Computed values

Crystal & Symmetry & Case & Theory & Remark & E_form [eV per atom] & experiment \\
\hline
NiSO & R3m, no. 160 & ultrathin sheet, 1 monolayer & rev-vdW-DF2 & - & -0.41 & - \\
CoRu₃ & Pm-3m, no. 221 & - & PET-OMat-S (machine-learned potential) & - & 0.17 & - \\
Ni₂GeSi & P2₁/m, no. 11 & - & rev-vdW-DF2 & doubtful: it includes the strain energy of another functional's geometry & -0.41 & - \\
SrAl₄ & I4/mmm, no. 139 & - & PET-MAD-S 1.6 (machine-learned potential) & - & -0.26 & - \\
Be₃B₂O₆ & P4₂/mnm, no. 136 & - & MACE-MPA-0 (machine-learned potential) & - & -2.49 & Be3B2O6 (phase not stated): formation enthalpy = -2.953 eV/atom (298 K) \\
ZnGePAs & R3m, no. 160 & - & DFT-PBE & - & -0.08 & - \\
HfCoNiSi₂ & I-4m2, no. 119 & - & RPBE & doubtful: it includes the strain energy of another functional's geometry & -0.69 & - \\
HfSnO4 & I41/a & - & MACE-MPA-0+D3(BJ) (machine-learned potential) & - & -2.78 & - \\
GeSiP₂ & Cm, no. 8 & - & PET-MAD-S 1.6 (machine-learned potential) & - & 0.03 & - \\
B2O3 & R-3c & - & MACE-MPA-0 (machine-learned potential) & doubtful: it includes the strain energy of another functional's geometry & -2.51 & B2O3 (phase not stated): formation enthalpy = -1273 kJ/mol (298 K) \\
Li₄AsP₃Se₈ & Cm, no. 8 & - & revPBE & doubtful: it includes the strain energy of another functional's geometry & -0.44 & - \\
Pt3Ni5Ge2Si2 & P3m1 & - & DFT-PBE & doubtful: it includes the strain energy of another functional's geometry & -0.37 & - \\